First-principles data

## TlAgTiF6 in P3
r2SCAN results
mh (∥ ab): 19 m₀

## ordered LaNi2Ge1.5Si0.5 in P-4m2
r2SCAN results
bare intraband plasma frequency ħω_p: 4.24 eV
minimum principal-axis bare plasma energy ħω_p,min: 3.03 eV
lowest-energy plasmon: 15.34 eV
fraction of incident sunlight absorbed by an opaque specimen: 44 %
T_lum (film thickness 10 nm): 34 %
energy width ΔE of the hyperbolic window: 0.00 eV